{"formula": "ZnSnO3", "sg": "C2/m, no. 12", "case": "uniaxially strained by -1.5% along [001]", "xc": "LDA", "maximum first-shell Zn–neighbour separation r_max [Å]": 1.979, "average transverse strain [%]": 0.451}